r²SCAN+rVV10 predicts that a single Co adatom on 1 ML pseudomorphic Nb/Ta(110) (remark: functionals disagree on its spin; the added element's arrangement is assumed) has a distance to the nearest Nb atom (at its lowest site) of 2.46 Å, a height above the clean surface's outermost atom (at its lowest site) of 1.76 Å, a Bader charge (at its lowest site) of -0.52 e and a magnitude of its Hirshfeld spin moment (at its lowest site) of 1.76 μB.